Simulation summary

α-cristobalite SiO2(101) with 4.9 Q³ silanols/nm², N atom (in C7H12HfNO2; bonded to 2 C and Hf; accepting an H bond from O) of the adsorbed product of the step O-Hf(C5H5)(NMe2)2* + H2O2 → O-Hf(C5H5)(NMe2)(OOH)* + HNMe2 (earlier: HfCp(NMe2)3 binds at O-H and loses NMe2 as HNMe2), coverage 0.61 × 10¹⁴ cm⁻²
functional: r2SCAN+rVV10
remark: the product may have lower forms
bond length N-C: 1.46 Å
bond length N-Hf: 2.08 Å
hydrogen-bond length from H to its acceptor (accepted from O): 1.94 Å
height above the adsorbate-free surface's top heavy atom: 2.3 Å

amorphous HfO2 bearing 6.7 OH groups per square nanometer, N atom (bonded to 2 C, and to Hf of the surface) of intact adsorbed pyridine, coverage 0.84 × 10¹⁴ cm⁻²
functional: r2SCAN+rVV10
remark: one small patch, and a learned potential made the glass
bond length N-C: 1.34 Å
bond length N-Hf (to the surface): 2.52 Å
height above the adsorbate-free surface's top heavy atom: -1.4 Å